DFT results

eta-Ti$_3$Cu$_3$O, F atom occupying an O lattice site (F$_\text{O}$), 1 in 4
functional: r²SCAN+rVV10
remark: doubtful: the average over energy may be far from the value at the Fermi level itself, and can even change the other way
D(E) averaged from about 0.4 eV below to about 0.4 eV above E$_F$: 0.907 states/eV per atom

Fe$_2$Ge(110) (space group No. 139), 10.8 Å film
functional: r²SCAN+rVV10
D(E) averaged from about 0.2 eV below to about 0.2 eV above E$_F$: 0.497 states/eV per atom
spin polarisation of the electronic states near the Fermi level: -37.78 %
maximum spin magnetic moment on a single atom: 2.844 Bohr magnetons